Computed values

compound & space group & method & result \\
\hline
ordered YAlGe$_{0.5}$Si$_{0.5}$ & Amm2 & r²SCAN & Im ε$_{inter}$ at ħω = 0.5 eV 20; Im ε$_{inter}$ at ħω = 0.75 eV 22; Im ε$_{inter}$ at ħω = 1 eV 29; Im ε$_{inter}$ at ħω = 1.25 eV 25; Im ε$_{inter}$ at ħω = 1.5 eV 23; Im ε$_{inter}$ at ħω = 2 eV 21 \\
hafnium nickel antimonide (HfNi$_5$Sb) & P4/mmm & r²SCAN & g(E$_F$) 0.49 per eV per atom \\
CaZnPb & P63mc & r²SCAN & Im ε$_{inter}$ at ħω = 0.5 eV 1.6; Im ε$_{inter}$ at ħω = 0.75 eV 7.9; Im ε$_{inter}$ at ħω = 1 eV 14; Im ε$_{inter}$ at ħω = 1.25 eV 19; Im ε$_{inter}$ at ħω = 1.5 eV 23; Im ε$_{inter}$ at ħω = 2 eV 48 \\
gold gallium telluride (AuGa$_2$Te$_4$) & P$\bar{4}$2m & r2SCAN+rVV10 & g(E$_F$) 0.45 per eV per atom \\